Calculated properties

formula, symmetry, system, functional, remark, phonon-limited in-plane resistivity ρab at 300 K [micro-ohm cm], phonon-limited electrical resistivity ρc at 300 K [micro-ohm cm], dimensionless electron–phonon coupling λel-ph, electron mean free path λ (300 K) [nm]
PdAu3, P63/mmc, -, DFT-PBEsol, -, 2.847, 3.371, 0.122, 35.45
Ti3AlN2, P63/mmc, on the lattice of Ti3GaN2, DFT-r2SCAN, -, 50.16, 65.83, 0.474, 3.877
Zn2Sr, I41/amd, -, DFT-PBEsol, -, 27.48, 31.84, 0.536, 5.120
AlZnSr4, P4/mmm, -, DFT-r2SCAN, -, 43.99, 40.07, 0.323, 6.351
CuSrSi, P63/mmc, -, DFT-PBEsol, -, 15.58, 348.4, 0.390, 6.558
InAg3, P63/mmc, -, DFT-PBEsol, -, 6.354, 4.885, 0.299, 17.73
SnCuNi2, I-4m2, -, DFT-r2SCAN, -, 8.448, 9.252, 0.268, 9.094
AlZn2Y4Mg, R-3m, -, DFT-r2SCAN, -, 46.51, 51.91, 0.433, 3.473
Ga3AgSc2, P3m1, -, DFT-r2SCAN, -, 22.36, 67.01, 0.152, 13.39
CuZnCaGe2, I-4m2, -, DFT-r2SCAN, -, 9.646, 13.45, 0.217, 18.86
ZnPd2Mg, P4/mmm, -, DFT-r2SCAN, -, 4.949, 3.096, 0.167, 31.57
YLuH4, P4/nmm, 2 + 2 superlattice, DFT-PBEsol, -, 12.39, 12.51, 0.250, 11.74
MoP, P-6m2, +0.5% biaxial strain in the (0001) plane, DFT-PBEsol, -, 11.67, 8.498, 0.267, 11.00
AgPdHfSi2, I-4m2, -, DFT-r2SCAN, -, 30.49, 25.18, 0.468, 6.134
GaInTe2, P4/mmm, at 3 GPa, DFT-r2SCAN, -, 23.45, 21.63, 0.787, 7.222
GaZr2C, R-3m, -, DFT-r2SCAN, -, 17.60, 54.60, 0.363, 7.989
PtAgMo, I4mm, on the lattice of MoRhPt, DFT-r2SCAN, -, 13.44, 16.99, 0.410, 8.655
AgYAs, P63/mmc, on the lattice of YPdAs, DFT-r2SCAN, -, 72.73, 51.98, 0.827, 2.431
Ag5Pt, P4/mmm, -, DFT-PBEsol, -, 2.647, 3.214, 0.150, 36.35
AuZr, P4/mmm, on the lattice of TiAu, DFT-r2SCAN, -, 9.343, 10.04, 0.537, 7.217
CuAg3, P4/mmm, -, DFT-r2SCAN, -, 2.329, 2.443, 0.164, 37.75
Mo5Ta3, P4mm, -, DFT-r2SCAN, -, 5.691, 10.46, 0.232, 16.42
ZnZrSi, P-6m2, -, DFT-PBEsol, -, 22.20, 17.88, 0.119, 20.52
Sn2MoNb5, P-4m2, -, DFT-PBEsol, doubtful, 155.1, 220.0, 1.322, 0.991